Compound, Space group, System, Method, Remark, Result
ScGe, Pnma, "(0 0 1) surface plane, 10.8 Å film", HSE06, -, work function 3.81 eV
PtCo₃Rh₂Al₆, Amm2, -, HISS, -, density of states within about 0.4 eV of the Fermi level 0.232 states/eV per atom; largest spin moment on one atom 1.617 μB
Co2Ni3Cu2, I4mm, "(100) surface, 6.1 Å film", r²SCAN, -, work function 4.40 eV
Ba₂Au₅Sb₂As, P4̄m2, -, PET-OMat-S (machine-learned potential), -, shear modulus (Hill average) 10.76 GPa; Young's modulus (Hill average) 30.38 GPa; elastic constant C11 89.38 GPa; elastic constant C12 44.42 GPa; elastic constant C13 40.90 GPa; elastic constant C33 85.10 GPa
SrCu7O12, Im-3, -, LDA, -, density of states within about 0.4 eV of the Fermi level 0.680 states/eV per atom
YCuPb, P6₃mc, "(101̄0) surface plane, 11.8 Å film", r²SCAN+rVV10, doubtful: it includes the strain energy of another functional's geometry, surface energy 1.61 J/m²
LaIr₂Al₂, P4/nmm, "(1 0 0) surface plane, 10.7 Å film", PBEsol, doubtful, density of states within about 0.2 eV of the Fermi level 0.588 states/eV per atom
InGaNAs, Pmc2₁, "Si-for-N substitution (Si(N)), 1 in 8", PBEsol, "doubtful: the moment doesn't fit the electron count, so bands are partly filled on this k-mesh", theoretical gap between filled and empty levels 0.000 eV
ScHf₆N₈, Fm3̄m, "neutral O in an interstitial position (Oᵢ), 30-atom cell", PBEsol, -, density of states within about 0.4 eV of the Fermi level 0.145 states/eV per atom
Sr₃Pd₄Sb₄, Pmmm, "neutral interstitial Sr (Srᵢ), 33-atom cell, from the pure elements", r²SCAN+SOC, doubtful: it includes the strain energy of another functional's geometry, formation energy 0.99 eV
Hf₂Cr₃Si, P6₃/mmc, "La-for-Hf substitution (La(Hf)), 1 in 12", r²SCAN+SOC, -, density of states within about 0.4 eV of the Fermi level 0.848 states/eV per atom
CdZnSe₂, C2, "Cl-for-Se substitution (Cl(Se)) (next to 1 Cd and 3 Zn), 1 in 18", vdW-DF3-opt1, doubtful: it includes the strain energy of another functional's geometry, substitution energy 0.42 eV